DFT results

Crystal & Symmetry & Case & Method & Remark & Result \\
\hline
SnGe₃ (tin germanide) & P3m1 & - & GFN1-xTB (tight binding) & - & atomic volume 26.3 Å3/atom \\
RuAsS & P2₁ & - & DFT (r2SCAN) & - & hole effective mass (harmonic mean over directions) 1.039 m0 \\
LaBa₂SbO₆ & Fm3̄m & - & r2SCAN0 & - & computed direct band gap 7.080 eV \\
WPdNi₂Ge₂ (tungsten palladium nickel germanide) & P4mm & - & hybrid DFT (HSE06) & - & formation energy from the elements -0.17 eV atom⁻¹ \\
Cs2UI6 & P-3m1 & - & PBEsol+U & - & atomic volume 45.2 Å3/atom \\
VPbO2 & R-3m & spins up-up-down-down & DFT (r2SCAN) & doubtful & relative energy (FM start = 0) -25.95 meV per V atom \\
U₂Co₃Si (uranium cobalt silicide) & P6₃/mmc & +2.4% biaxial strain in the (0001) plane & DFT-PBEsol & - & strain perpendicular to the (0001) plane -1.711 % \\
K2ZrTaN6 & I4/mmm & - & rMS-RPBEl & - & D(E) averaged from about 0.4 eV below to about 0.4 eV above E_F 1.001 states/eV per atom \\
Ba₃CaTa₄Ir₄ intermetallic & I4mm & - & DFT-PBEsol & - & atomic volume 25.6 Å3/atom \\
chalcopyrite GaCuTe₂ & - & -1.5% uniaxial strain along [100] & DFT-PBEsol & - & atomic volume 26.7 Å3/atom \\
Ni₂CoAl₄ intermetallic & P4/mmm & - & PBEsol+SOC & - & magnetization M 0.09 μB/atom \\
ZrTaCSn & P3m1 & - & OFR2 & - & atomic volume 16.5 Å3/atom \\